| Crystal | Space group | Method | Remark | Result |
|---|---|---|---|---|
| CsPbTlCl6 | P312 | hybrid DFT (HSE06) | - | calculated Eg^dir 3.152 eV |
| NiCo2Ge2 | R3m | MACE-MPA-0 (machine-learned potential) | without LO-TO splitting | maximum zone-center phonon frequency (no LO-TO splitting) 254 cm⁻¹ |